First-principles data

Crystal & Symmetry & Functional & Result \\
\hline
Mn$_{3}$GeC & Pm-3m, #221 & DFT (r2SCAN) & bulk modulus B 100 GPa \\
LuSe$_{2}$S & Cmcm, #63 & vdW-DF3-opt2 & atomic volume 21.1 Å^3/atom \\